First-principles data

RPBE//r2SCAN+rVV10 predicts that the etch step (*O)2Si(OH)2 + H2O(g) → (*O)Si(OH)3 + *OH (H2O breaking the Si-O back bond; once the site has reacted with 1 H2O) on α-cristobalite SiO2(101) with 4.9 NH2 per nm² (1.63 nm² cell) (remark: not checked against measurements; the surface is metastable, as it has a lower form) has a pre-reaction adsorption energy (negative = favorable) of -0.06 eV, a ΔE (separated reactants → product) of 0.53 eV and a net energy change from non-interacting reactants to product at the preferred site among those tested of -0.12 eV.
HSE06-D3(BJ)//r2SCAN+rVV10 with a ωB97M-V cluster correction gives the etch step (*N)2(*NH)SiH + H2O(g) → (*N)(*NH)SiH(OH) + *NH (H2O breaking the Si-N back bond (to *N)) on β-Si<sub>3</sub>N<sub>4</sub>(0001) with surface Si-H and NH densities of 6.0 and 6.0 nm⁻² (1.50 nm² cell) (remark: not checked against measurements) a pre-reaction adsorption energy (negative = favorable) of -0.37 eV and a ΔE (separated reactants → product) of 0.61 eV.
RPBE//r2SCAN+rVV10 gives the reaction Si2Cl6(g) → Si2Cl5* + Cl* (dissociative adsorption; Si2Cl5 goes to the Si rest atom and Cl to the Si adatom) at an adatom and the nearest rest atom (bare Si and bare Si) on clean (111) surface of silicon in its 2×2 adatom reconstruction (1.54 nm² cell) (remark: not checked against measurements) an adsorption energy prior to reaction, negative for binding of 0.24 eV and a reaction energy ΔE, separated reactants → product of -1.08 eV.
r2SCAN+rVV10 gives the reaction Ge-H* + MgCp2 → Ge-C5H5* + MgH(C5H5) (ligand's swap with surface hydrogen) on Ge(100)-2×1 with both atoms of every dimer capped by a single H (1.28 nm² cell) (remark: not checked against measurements) an adsorption energy prior to reaction, negative for binding of -0.51 eV, a reaction energy ΔE, separated reactants → separated products of 1.34 eV, a ΔE<sub>rxn</sub> from the separated reactants to the separated products, at the most favourable site found of 1.27 eV, a reaction energy from separated reactants to adsorbed products, before desorption of 0.79 eV and a product desorption energy of 0.55 eV.